First-principles data

formula & symmetry & theory & reflectance (450 nm) [%] & reflectance (550 nm) [%] & reflectance (633 nm) [%] & reflectance (650 nm) [%] \\
\hline
Ga4ZnCu3La2 & P-4m2, no. 115 & r2SCAN meta-GGA & 49 & 52 & 52 & 54 \\
BiZnIr & I4/mmm, no. 139 & r2SCAN meta-GGA & 54 & 58 & 61 & 60 \\